Computed values

Within PBEsol, Pb4S2SeTe [P3m1, trigonal] is found to have a stiffness matrix element C44 of 10.10 GPa.
Within PBEsol, In2AsP [P4/mmm] (+1.5% shear strain between [001] and [110]) is found to have a density of states within about 0.2 eV of the Fermi energy of 0.566 states/eV per atom.
Within r2SCAN, NiRhCu3 [Imm2, orthorhombic] is found to have a formation energy from the elements of 0.05 eV atom⁻¹.
Ca3Sc2O7 [I4/mmm] was studied in LAK, where its volume equals 14.0 Å3/atom.
Ga5Al2N7 [Imm2, orthorhombic] (Imm2 order with 43% unlike pairs) was studied in PET-OMAD-S (machine-learned potential), where its relative energy vs. the Imm2 ordering with 29% heteroatomic pairs equals -1.631 meV/atom.
Within PBEsol, Ti2CN [C2/m] (-3% uniaxial strain along [100]) is found to have a density of states within about 0.2 eV of the Fermi energy of 0.304 states/eV per atom, a strain energy Es of 13.76 meV/atom and a uniaxial normal stress (compression negative) of -14.63 GPa.
Within LDA, C7H5N [Pc, monoclinic] is found to have a CBM effective mass of 2.29 m0.
Hf3TiTa4Si4 [Amm2] (-3% uniaxial strain along [010], other dimensions held) was studied in TPSS, where its density of states within about 0.4 eV of the Fermi energy equals 0.486 states/eV per atom.